r2SCAN meta-GGA predicts that rhombohedral Lu3O12WY3 (space group R3) has a formation energy per atom of -3.62 eV/atom.
DFT-LDA gives hexagonal BN a computed band-gap energy of 3.99 eV. Experiment gives it a band gap of 6.4 eV (hexagonal, approximate).
r2SCAN meta-GGA gives Cs2MoO2S2 (space group C2/c) (-3.6% biaxial strain in the (001) plane) an atomic volume of 27.9 Å³/atom.
DFT (PBEsol) gives rhombohedral S6Se2Sn3Zr (space group R-3m) a bulk modulus K of 38 GPa.
r²SCAN+rVV10 gives 2H-VS2 (space group P63/mmc) a magnetic moment of 0.33 Bohr magnetons per atom.
PET-OMAD-S (machine-learned potential) predicts that orthorhombic BaInPtSn2 (space group Imm2) ((001)-plane biaxial strain: -0.8%) (remark: without LO-TO splitting) has a top zone-centre optical mode of 175 1/cm.
r²SCAN+D4 predicts that tetragonal Hg2SSe (space group I-42d) has an atomic volume of 27.4 Å³/atom.
r2SCAN meta-GGA predicts that TiSiC2 (space group P-4m2) (at 6 GPa) has a computed direct gap E_g,dir of 0.808 eV.
MS-B86bl gives In3Ga2P4Sb (space group Cm) (+1.5% shear strain between [100] and [010]) a computed band-gap energy of 0.66 eV.
vdW-DF-cx gives orthorhombic CrCuNiS4 (space group I222) a formation energy per atom of -0.59 eV/atom.
DFT (PBEsol) predicts that HgMn3S2Te2 (space group R3m) (remark: not the ground state) has an atomic volume of 25.9 Å³/atom.
r2SCAN meta-GGA predicts that monoclinic Ba3MoO6 (space group C2/m) ((010)-plane biaxial strain: +1%) has a lattice parameter a of 10.61 angstrom, a cell parameter along the b axis of 6.032 angstrom, a lattice parameter c of 6.378 angstrom, a D_calc of 5.885 g/cm3, an average nearest-neighbor distance of 2.145 angstrom and a shortest bond length from Ba to its first coordination sphere of 2.586 angstrom.
r2SCAN meta-GGA gives SrCaN4 (space group C2) (+1% uniaxial strain along [010]) (remark: without LO-TO splitting) a top zone-centre optical mode of 1599 1/cm.
GW (G₀W₀@HSE06) gives rhombohedral InN2Sc (space group R3m) (+1.5% [0001] uniaxial strain, lateral dimensions fixed) a computed direct gap E_g,dir of 2.380 eV.
r²SCAN+rVV10 predicts that orthorhombic S2Si ([100]–[010] shear strain: +1.8%) has a computed direct gap E_g,dir of 3.476 eV.
DFT-LDA predicts that tetragonal HgNScZr2 (space group P4/mmm) has a density of electronic states g(E) within roughly 0.2 eV on either side of the Fermi level of 0.563 states/eV per atom, an isotropic shear modulus μ (Hill approximation) of 85.08 GPa, an E_Hill of 216.2 GPa, an elastic constant C11 of 309.7 GPa, an elastic constant C12 of 102.0 GPa and an elastic constant C13 of 81.99 GPa.